formula, symmetry, functional, remark, enthalpy of mixing ΔH_mix from the P3m1 end members Pb3Zr2TiO9 and Pb3Hf2TiO9 [meV atom⁻¹]
trigonal Pb3HfZrTiO9, #156, hybrid DFT (HSE06), doubtful: it includes the strain energy of another functional's geometry, 0.616